| crystal | system | theory | remark | result |
|---|---|---|---|---|
| aqueous equilibrium [SiO2(C2H3O2)(OH)]²⁻ + C2H4O2 + H2O ⇌ [Si(C2H3O2)2(OH)4]²⁻ | ligand, in any protonation state: acetate | DLPNO-CCSD(T)/CBS//B3LYP-D4 plus ωB97M-V/SMD solvation with no outer waters | not checked against measurements, and ωB97M-V/SMD's mean absolute error on binding constants is 8.1 log units | log10 of the equilibrium constant at 25 °C 3.3 |
| aqueous equilibrium [TiOCl3(OH)]²⁻ + Cl⁻ + H⁺ ⇌ [TiOCl4(H2O)]²⁻ | - | PBE0-D3(BJ)/SMD//B3LYP-D4 with 12 explicit outer waters | not checked against measurements, and ωB97M-V/SMD's mean absolute error on binding constants is 1.8 log units | log10 of the equilibrium constant at 25 °C -1.6 |
| the aqueous equilibrium [MoF3(OH)(H2O)2] + HF ⇌ [MoF4(H2O)2] + H2O | - | r²SCAN-D4/SMD//B3LYP-D4 with no outer waters | not checked against measurements, and ωB97M-V/SMD's mean absolute error on binding constants is 8.1 log units; a structure keeps a stray imaginary mode | log10 of the equilibrium constant at 25 °C 4.3 |
| aqueous-phase addition reaction [TiO(OH)₄]²⁻ + C₂H₅NO₂ → [TiO(C₂H₄NO₂)(OH)₃(H₂O)]²⁻ | ligand, in any protonation state: glycinate | LC-ωPBE-D3(BJ)/SMD//B3LYP-D4 with no outer waters | not checked against measurements, and ωB97M-V/SMD's mean absolute error on binding constants is 8.1 log units | log10 of the equilibrium constant at 25 °C 2.5 |
| ligand-exchange equilibrium [B(OH)₄]⁻ + HF ⇌ [BF(OH)₃]⁻ + H₂O in water | - | ωB97M-V/SMD//B3LYP-D4 with 12 explicit outer waters plus a DLPNO-CCSD(T) correction found without them | not checked against measurements, and ωB97M-V/SMD's mean absolute error on binding constants is 1.8 log units | log10 of the equilibrium constant at 25 °C 5.3 |
| the aqueous equilibrium [TeO(OH)5]⁻ + C2H2O4 ⇌ [TeO(C2O4)(OH)3]⁻ + 2 H2O | ligand, in any protonation state: oxalate | LC-ωPBE-D3(BJ)/SMD//B3LYP-D4 with no outer waters | not checked against measurements, and ωB97M-V/SMD's mean absolute error on binding constants is 8.1 log units | log10 of the equilibrium constant at 25 °C 6.4 |
| conversion of [WO₂(H₂PO₄)(OH)(H₂O)₂] to [WO(H₂PO₄)₂(OH)₂(H₂O)] in water with uptake of H₃PO₄ and release of H₂O | ligand, in any protonation state: phosphate | ωB97M-V/SMD//B3LYP-D4 with 12 explicit outer waters | not checked against measurements, and ωB97M-V/SMD's mean absolute error on binding constants is 1.8 log units | log10 of the equilibrium constant at 25 °C 1.0; standard Gibbs energy of reaction at 25 °C -5.5 kJ/mol |
| conversion of [Si(C₃H₃O₄)(OH)₃(H₂O)] to [Si(C₃H₂O₄)(C₃H₃O₄)(OH)(H₂O)₂] in water with uptake of C₃H₄O₄ and release of H₂O | ligand, in any protonation state: malonate | PBE0-D3(BJ)/SMD//B3LYP-D4 with 12 explicit outer waters | not checked against measurements, and ωB97M-V/SMD's mean absolute error on binding constants is 1.8 log units | log10 of the equilibrium constant at 25 °C -1.8 |
| ligand-exchange equilibrium [GeF(OH)₄]⁻ + HF ⇌ [GeF₂(OH)₃]⁻ + H₂O in water | - | r²SCAN-D4/SMD//B3LYP-D4 with no outer waters | not checked against measurements, and ωB97M-V/SMD's mean absolute error on binding constants is 8.1 log units | log10 of the equilibrium constant at 25 °C 10.0 |
| aqueous-phase addition reaction [MoO₄]²⁻ + C₄H₆O₆ → [MoO₂(C₄H₃O₆)(OH)(H₂O)]²⁻ | ligand, in any protonation state: L-tartrate | r²SCAN-D4/SMD//B3LYP-D4 with 12 explicit outer waters | not checked against measurements, and ωB97M-V/SMD's mean absolute error on binding constants is 1.8 log units | log10 of the equilibrium constant at 25 °C 6.0 |
| aqueous equilibrium [Si(C6H4O2)(OH)3]⁻ + C6H6O2 ⇌ [Si(C6H4O2)2(OH)]⁻ + 2 H2O | ligand, in any protonation state: catecholate | PBE0-D3(BJ)/SMD//B3LYP-D4 with no outer waters | not checked against measurements, and ωB97M-V/SMD's mean absolute error on binding constants is 8.1 log units | log10 of the equilibrium constant at 25 °C 4.8 |
| formation of [Ti(NO₂)(OH)₃(H₂O)] from [Ti(OH)₄(H₂O)₂] and HNO₂ in aqueous solution with release of 2 H₂O | ligand, in any protonation state: nitrite | PBE0-D3(BJ)/SMD//B3LYP-D4 with 12 explicit outer waters | not checked against measurements, and ωB97M-V/SMD's mean absolute error on binding constants is 1.8 log units | log10 of the equilibrium constant at 25 °C 6.4 |
| conversion of [SiO₂(OH)₂]²⁻ and C₆H₆O to [SiO₂(C₆H₅O)(OH)]²⁻ and H₂O in the aqueous phase | ligand, in any protonation state: phenolate | PBE0-D3(BJ)/SMD//B3LYP-D4 with 12 explicit outer waters | not checked against measurements, and ωB97M-V/SMD's mean absolute error on binding constants is 1.8 log units | log10 of the equilibrium constant at 25 °C -2.8 |
| substitution equilibrium [Ge(OH)₆]²⁻ + C₃H₄O₄ ⇄ [Ge(C₃H₂O₄)(OH)₄]²⁻ + 2 H₂O in aqueous medium | ligand, in any protonation state: malonate | PBE0-D3(BJ)/SMD//B3LYP-D4 with 12 explicit outer waters | not checked against measurements, and ωB97M-V/SMD's mean absolute error on binding constants is 1.8 log units; a species often fell apart among outer waters | log10 of the equilibrium constant at 25 °C 11.6 |
| the aqueous equilibrium [Hf(OH)4(H2O)2] + NCS⁻ + H⁺ ⇌ [Hf(NCS)(OH)3(H2O)2] + H2O | ligand, in any protonation state: thiocyanate | ωB97M-V/SMD//B3LYP-D4 with 12 explicit outer waters | not checked against measurements, and ωB97M-V/SMD's mean absolute error on binding constants is 1.8 log units | log10 of the equilibrium constant at 25 °C 6.3; standard Gibbs energy of reaction at 25 °C -36.2 kJ/mol |
| formation of [Ti(C₆H₁₁NO₄)(OH)₂] from [Ti(OH)₄(H₂O)₂] and C₆H₁₃NO₄ in aqueous solution with release of 4 H₂O | ligand, in any protonation state: bicinate | r²SCAN-D4/SMD//B3LYP-D4 with 12 explicit outer waters | not checked against measurements, and ωB97M-V/SMD's mean absolute error on binding constants is 1.8 log units | log10 of the equilibrium constant at 25 °C 11.9 |